First-principles data

WMoSSe₃ (Pmn2₁, #31), free-standing 2D crystal, 2 layers
functional: r2SCAN+D3(BJ)
remark: doubtful
EA: 3.80 eV

WSSe, free-standing 2D crystal
functional: PW91
remark: doubtful
EA: 3.85 eV

HfTiO4 (P21/m), (010) surface, 5.5 Å film
functional: HSEsol
remark: doubtful: the cell's symmetry or starting geometry may have kept it from a lower structure
EA: 3.26 eV

NbS₂Cl₂ (C2/m, #12), free-standing 2D crystal, 1 layer
functional: DFT-LDA
EA: 4.25 eV

KAgBr₂ (P3̄m1, #164), (101̄0) facet, 3.7 Å film
functional: HSE06@PBE
EA: 2.72 eV

monoclinic zirconium dioxide, (0 1 0) facet, 10.5 Å film
functional: DFT (PBE)
EA: 1.68 eV
observed: ZrO2 (phase not stated): electron affinity = 2.5 eV

Bi₂TeSe₂ (C2/m, #12), free-standing 2D crystal, 1 layer
functional: PBE+D3(BJ)
EA: 4.67 eV

lithium calcium silicate (I4̄2m, #121), (1 0 0) facet, 10.1 Å film
functional: HSE06@PBE
remark: doubtful: the cell may not be fully relaxed
EA: 2.56 eV

3R-CuRhO₂, (112̄0) facet, 6.1 Å film
functional: r2SCAN meta-GGA
EA: 4.38 eV

lead sesquioxide (P2₁/c, #14), (0 1 0) facet, 11.5 Å film
functional: WC
EA: 4.23 eV

disilicon dinitride oxide, (110)-cut slab, about 9 Å thick, with As for the outermost N
functional: DFT (PBEsol)
EA: 4.64 eV

trigonal yttrium oxysulphide, (112̄0) facet, 7.6 Å film
functional: DFT (PBE)
EA: 1.97 eV

Sc₂Sb₂S₃Te₃, free-standing 2D crystal
functional: r2SCAN meta-GGA
remark: doubtful
EA: 4.78 eV

2H-gallium(III) arsenide, (101̄0) facet, 6.9 Å film
functional: DFT (PBEsol)
EA: 3.94 eV
observed: GaAs (cubic, F-43m): electron affinity = 4.07 eV

PbSn₄Se₅ (I4/mmm, #139), (1 0 0) facet, 4.2 Å film
functional: DFT (PBEsol)
EA: 3.60 eV

copper germanium selenide (Cc, #9), (0 1 0) facet, 17.9 Å film
functional: r2SCAN+D3(BJ)-ATM
EA: 4.65 eV

ordered Mg₀.₅Zn₀.₅O, (112̄0)-cut slab, about 8 Å thick ({110} on the underlying cubic axes), with Sn for the outermost Mg
functional: DFT (PBEsol)
EA: 3.50 eV

gallium niobate (Cmmm, #65), (0 1 0) facet, 13.4 Å film
functional: RPBE
EA: 5.10 eV

TiGe2O6 (C2), (001) surface, 11.7 Å film
functional: DFT (PBE)
EA: 4.22 eV

SnSi₂Ge₃ (P3m1, #156), (112̄0) facet, 6.2 Å film, hydrogen-capped
functional: r2SCAN meta-GGA
EA: 3.23 eV

alpha-cadmium sulphate, (1 0 0) facet, 13.0 Å film
functional: r2SCAN+D3(BJ)
EA: 4.28 eV

ordered Ge₀.₅Si₀.₅O₂ (P2₁, #4), (0 0 1) facet, 14.3 Å film
functional: HSE06@PBE
EA: 4.85 eV

Ga2TeS, sheet
functional: r2SCAN meta-GGA
remark: doubtful
EA: 4.30 eV

wurtzite gallium antimonide (P6₃mc, #186), (101̄0) facet, 11.2 Å film
functional: DFT (PBEsol)
EA: 4.10 eV
observed: GaSb (F-43m): electron affinity = 4.06 eV (approximate value)